revTPSS run on GaZn2Nb [P4/mmm] finished: volume = 14.7 Å³ per atom